Simulation summary

| compound | case | functional | remark | result |
|---|---|---|---|---|
| bare Pt(111) | ordered monolayer of the carboxylic acid C13H26O2 (R-COOH → RCOO* + ½ H2, R = dodecyl), 4.28 molecules per nm², 2 per cell | rev-vdW-DF2 | this kind of calculation missed its lab check; such changes were mostly too negative | change in work function after coating (Δφ) -2.08 eV |
| bare RuAl(110) | ordered monolayer of the phosphonic acid C12H27O3P (R-PO(OH)2 → RPO3H* + ½ H2, R = dodecyl), 3.99 molecules per nm², 1 per cell | BEEF-vdW on rev-vdW-DF2 geometries | this kind of calculation missed its lab check; r2SCAN+rVV10's magnetism here may be an artefact; such changes were mostly too negative | change in work function after coating (Δφ) -1.71 eV |
| bare rutile TiO2(110) | ordered monolayer of the carboxylic acid C12H24O2 (R-COOH → RCOO* + H*, R = undecyl, H* on a surface anion), 5.23 molecules per nm², 2 per cell | r²SCAN+rVV10 on rev-vdW-DF2 geometries | this kind of calculation missed its lab check; sensitive to the slab's thickness; such changes were mostly too negative; not every molecule is bonded to the surface; protons moved, so the layer isn't quite the equation's product | work function change upon coating (vacuum level shift, no band bending) -2.09 eV |
| bare rutile GeO2(110) | ordered monolayer of the amine C4H11N (R-NH2 → RNH2*, R = butyl), 2.8 molecules per nm², 1 per cell | r²SCAN+rVV10 on rev-vdW-DF2 geometries | this kind of calculation missed its lab check; sensitive to the slab's thickness; such changes were mostly too negative | work function change upon coating (vacuum level shift, no band bending) -2.87 eV |
| bare Ti(0001) | ordered monolayer of the thiol C12H26S (R-SH → RS* + ½ H2, R = dodecyl), 3.85 molecules per nm², 2 per cell | r²SCAN+rVV10 on rev-vdW-DF2 geometries | this kind of calculation missed its lab check; r2SCAN+rVV10's magnetism here may be an artefact; such changes were mostly too negative; without spin, though the layer may be magnetic | change in work function after coating (Δφ) -1.96 eV |
| bare GaN(10-10) surface | ordered monolayer of the carboxylic acid C7HF5O2 (R-COOH → RCOO* + H*, R = pentafluorophenyl, H* on a surface anion), 3.04 molecules per nm², 1 per cell | rev-vdW-DF2 | this kind of calculation missed its lab check; such changes were mostly too negative | work function change upon coating (vacuum level shift, no band bending) -0.37 eV |
| bare (111)-oriented rhodium surface | ordered monolayer of the thiol C11H25NS (R-SH → RS* + ½ H2, R = 11-aminoundecyl), 4.6 molecules per nm², 2 per cell | r²SCAN+rVV10 on rev-vdW-DF2 geometries | this kind of calculation missed its lab check; such changes were mostly too negative | change in work function after coating (Δφ) -2.42 eV |
| uncovered (0001) surface of the hexagonal phase of La2O3 | ordered monolayer of the phosphonic acid C8H19O3P (R-PO(OH)2 → RPO3H* + H*, R = octyl, H* on a surface anion), 2.99 molecules per nm², 2 per cell | BEEF-vdW on rev-vdW-DF2 geometries | this kind of calculation missed its lab check; such changes were mostly too negative; protons moved, so the layer isn't quite the equation's product; includes a rearrangement of the surface | work function change upon coating (vacuum level shift, no band bending) -0.32 eV |
| bare Ir(111) | ordered monolayer of the carboxylic acid C5H10O2 (R-COOH → RCOO* + ½ H2, R = butyl), 4.49 molecules per nm², 2 per cell | r²SCAN+rVV10 on rev-vdW-DF2 geometries | this kind of calculation missed its lab check; such changes were mostly too negative | change in work function after coating (Δφ) -2.12 eV |
| bare WC(0001), ending in W | ordered monolayer of the thiol C6H6S (R-SH → RS* + ½ H2, R = phenyl), 3.42 molecules per nm², 1 per cell | BEEF-vdW on rev-vdW-DF2 geometries | this kind of calculation missed its lab check; such changes were mostly too negative; a ring has leant over, and binds through its carbons | change in work function after coating (Δφ) -1.85 eV |
| bare NiAl(110) | ordered monolayer of the thiol C11H25NS (R-SH → RS* + ½ H2, R = 11-aminoundecyl), 4.33 molecules per nm², 1 per cell | rev-vdW-DF2 | this kind of calculation missed its lab check; such changes were mostly too negative | change in work function after coating (Δφ) -2.49 eV |
| bare (111)-oriented silver surface | ordered monolayer of the phosphonic acid C10H6F17O3P (R-PO(OH)2 → RPO3* + H2, R = 1H,1H,2H,2H-perfluorodecyl), 2.32 molecules per nm², 1 per cell | optB88-vdW on rev-vdW-DF2 geometries | this kind of calculation missed its lab check; such changes were mostly too negative; noisy by about 0.05 eV | change in work function after coating (Δφ) 1.82 eV |
| bare RuO2(110) surface | ordered monolayer of the phosphonic acid C12H27O3P (R-PO(OH)2 → RPO3H* + H*, R = dodecyl, H* on a surface anion), 5.1 molecules per nm², 2 per cell | rev-vdW-DF2 | this kind of calculation missed its lab check; r2SCAN+rVV10's magnetism here may be an artefact; such changes were mostly too negative; not every molecule is bonded to the surface; protons moved, so the layer isn't quite the equation's product; without spin, though the layer may be magnetic | change in work function after coating (Δφ) -0.71 eV |
| bare (111)-oriented aluminum surface | ordered monolayer of the thiol C4H10S (R-SH → RS* + ½ H2, R = butyl), 4.84 molecules per nm², 1 per cell | r²SCAN+rVV10 on rev-vdW-DF2 geometries | this kind of calculation missed its lab check; such changes were mostly too negative; a thicker slab binds a little more weakly | change in work function after coating (Δφ) -1.05 eV |
| bare wurtzite ZnO(10-10) | ordered monolayer of the alcohol C8H18O (R-OH → RO* + H*, R = octyl, H* on a surface anion), 3.98 molecules per nm², 2 per cell | rev-vdW-DF2 | this kind of calculation missed its lab check; such changes were mostly too negative; protons moved, so the layer isn't quite the equation's product | work function change upon coating (vacuum level shift, no band bending) -0.97 eV |
| bare AlN(10-10) surface | ordered monolayer of the thiol C2H6S (R-SH → RS* + H*, R = ethyl, H* on a surface anion), 2.59 molecules per nm², 2 per cell | r²SCAN+rVV10 on rev-vdW-DF2 geometries | this kind of calculation missed its lab check; such changes were mostly too negative | work function change upon coating (vacuum level shift, no band bending) -0.77 eV |
| bare (110)-oriented tantalum surface | ordered monolayer of the carboxylic acid C7HF5O2 (R-COOH → RCOO* + ½ H2, R = pentafluorophenyl), 3.72 molecules per nm², 2 per cell | optB88-vdW on rev-vdW-DF2 geometries | this kind of calculation missed its lab check; such changes were mostly too negative; noisy by about 0.05 eV; a carboxylate has bent over, and binds through its carbon too | change in work function after coating (Δφ) 0.17 eV |